Simulation summary

Formula, System, Method, Remark, Result
Pca2₁ Hf0.5Zr0.5O2 with Ge on 3.12% and Ti on 3.12% of the cation sites, "stress-free, one quasi-random Hf15Zr15GeTiO64 cell", hybrid DFT (HSE06), -, "mean static relative permittivity at constant strain 25.1; static relative permittivity ε_r along the long axis a at constant strain 20.3; κ along b (static, fixed strain) 27.7; clamped static relative permittivity along the polar axis c 27.4"
"Pca2₁ HfO2 with 6.25% Al on cation sites, compensated by vacancies on 1.56% of O sites", "(001) film at 0% biaxial strain, one quasi-random Hf30Al2O63 cell", DFT (r2SCAN), not checked against measurements, "mean static relative permittivity at constant strain 23.2; static relative permittivity ε_r along the film normal at constant strain 25.9; average high-frequency dielectric constant ε_∞ 4.60; static relative permittivity ε_r along the long axis a at constant strain 19.3; κ along b (static, fixed strain) 24.4; clamped static relative permittivity along the polar axis c 25.9"
"ZrO2:(Al,F) in the polar Pca2₁ phase, 3.12% cation-site Al and 1.56% anion-site F", "stress-free, one quasi-random Zr31AlO63F cell", r²SCAN+rVV10, -, "mean static relative permittivity at constant strain 24.8; static relative permittivity ε_r along the long axis a at constant strain 20.7; κ along b (static, fixed strain) 26.5; clamped static relative permittivity along the polar axis c 27.2"
tetragonal polymorph of ZrO2 (P42/nmc) with silicon replacing 6.25% of the host cations, "clamped to the polar phase's (001) plane at -3% biaxial strain, in its own lowest orientation, one quasi-random Zr30Si2O64 cell", DFT (PBEsol), "the same calculation in r2SCAN+rVV10 missed its lab check; the tetragonal cell is distorted, and is tetragonal only on average", mean static relative permittivity at constant strain 30.0; static ε_33^S/ε_0 (axis 3 along both the film normal and the fourfold axis) 21.1; lowest principal clamped static permittivity ε^S 20.4; middle principal static relative permittivity at fixed strain 31.2; largest principal static dielectric constant at fixed strain 38.3
"Pca2₁ Hf0.5Zr0.5O2 with 6.25% Y on cation sites, compensated by vacancies on 1.56% of O sites", "stress-free, one quasi-random Hf15Zr15Y2O63 cell", DFT (r2SCAN), -, "mean static relative permittivity at constant strain 23.6; static relative permittivity ε_r along the long axis a at constant strain 20.4; κ along b (static, fixed strain) 25.0; clamped static relative permittivity along the polar axis c 25.4"
tetragonal (P42/nmc) Hf0.5Zr0.5O2 with Al on 6.25% of the cation sites and compensating vacancies on 1.56% of the O sites, "clamped to the polar phase's (111) plane at 0% biaxial strain, in its own lowest orientation, one quasi-random Hf15Zr15Al2O63 cell", DFT (r2SCAN), "the same calculation in r2SCAN+rVV10 missed its lab check; the tetragonal cell is distorted, and is tetragonal only on average; functionals disagree widely", "mean static relative permittivity at constant strain 33.3; clamped out-of-plane static dielectric constant, with the fourfold axis tilted about 55° from the normal 30.8; lowest principal clamped static permittivity ε^S 19.0; middle principal static relative permittivity at fixed strain 35.0; largest principal static dielectric constant at fixed strain 45.9"
anatase TiO2 with 1 Sc for Ti and 1 Cl for O in 8 formula units, "lowest arrangement found, stress-free, space group Cm, the ideal anatase cell's axes a ≤ b, single domain at 0 K and fixed strain", DFT (LDA), "the same calculation in r2SCAN+rVV10 missed its lab check; a very soft mode makes the permittivity uncertain along one axis; functionals give different space groups; the cell is polar, so this may be a frozen ferroelectric's response", orientationally averaged static dielectric constant 70.1; ε_a(0) 43.6; static relative permittivity along the b axis 143; static ε_r along c 23.6
tetragonal (P42/nmc) ZrO2 with Fe on 6.25% of the cation sites and compensating vacancies on 1.56% of the O sites, "stress-free, one quasi-random Zr30Fe2O63 cell", hybrid DFT (HSE06), "the same calculation in r2SCAN+rVV10 missed its lab check; the cell is held, and may deform if free", mean static relative permittivity at constant strain 50.9; lowest principal clamped static permittivity ε^S 19.8; middle principal static relative permittivity at fixed strain 57.0; largest principal static dielectric constant at fixed strain 75.8
tetragonal polymorph of ZrO2 (P42/nmc) with titanium replacing 6.25% of the host cations, "clamped to the polar phase's (111) plane at +2% biaxial strain, in its own lowest orientation, one quasi-random Zr30Ti2O64 cell", DFT (LDA), "the same calculation in r2SCAN+rVV10 missed its lab check; the tetragonal cell is distorted, and is tetragonal only on average", "mean static relative permittivity at constant strain 43.3; clamped out-of-plane static dielectric constant, with the fourfold axis tilted about 55° from the normal 30.4; lowest principal clamped static permittivity ε^S 20.4; middle principal static relative permittivity at fixed strain 37.7; largest principal static dielectric constant at fixed strain 71.7"
"Lu-Nb co-doped m-ZrO2 (P21/c), 3.12 cat% Lu and 3.12 cat% Nb", "stress-free, one quasi-random Zr30LuNbO64 cell", hybrid DFT (HSE06), -, mean static relative permittivity at constant strain 19.6; lowest principal clamped static permittivity ε^S 16.3; middle principal static relative permittivity at fixed strain 20.3; largest principal static dielectric constant at fixed strain 22.1
"La,Sc-codoped polar orthorhombic (Pca2_1) Hf0.5Zr0.5O2 with La on 3.12% and Sc on 3.12% of the cation sites and compensating vacancies on 1.56% of the O sites", "stress-free, one quasi-random Hf15Zr15LaScO63 cell", r²SCAN+rVV10, -, "mean static relative permittivity at constant strain 23.4; static relative permittivity ε_r along the long axis a at constant strain 20.6; κ along b (static, fixed strain) 24.4; clamped static relative permittivity along the polar axis c 25.2"
"P21/c Hf0.5Zr0.5O2 with 3.12% of the cations replaced by Mg, charge-balanced by O vacancies at 1.56% site concentration", "clamped to the polar phase's (111) plane at -1% biaxial strain, in its own lowest orientation, one quasi-random Zr16Hf15MgO63 cell", r²SCAN+rVV10, not checked against measurements; the monoclinic phase is strongly distorted, "mean static relative permittivity at constant strain 23.6; low-frequency clamped dielectric constant normal to the film, long axis at about 55° and twofold axis at about 55° to the normal, normal within its acute angle 21.5; average high-frequency dielectric constant ε_∞ 4.66; lowest principal clamped static permittivity ε^S 16.2; middle principal static relative permittivity at fixed strain 22.1; largest principal static dielectric constant at fixed strain 32.5"